Computed values

r2SCAN gives Y at the Σ9 (221)[1-10] symmetric tilt grain boundary in bcc Mo (substituting on the most open Mo site, one solute atom per 0.89 nm²) (remark: this method missed its lab check) a solute binding energy relative to a substitutional site in bulk Mo, negative if bound of -2.62 eV.